Computed values

Ba4OBr6 in P6_3mc, #186 / r2SCAN+rVV10 / magnetic moment: 0.0 μB per atom
LaPtGe2 in Cmcm, #63 / r²SCAN / magnetic moment: 0.0 μB per atom
Y2Ti3O9 in Pna2_1, #33 / r²SCAN / magnetic moment: 0.0 μB per atom
CaZnO2 in P4/mmm, #123 / HSE06 / magnetic moment: 0.0 μB per atom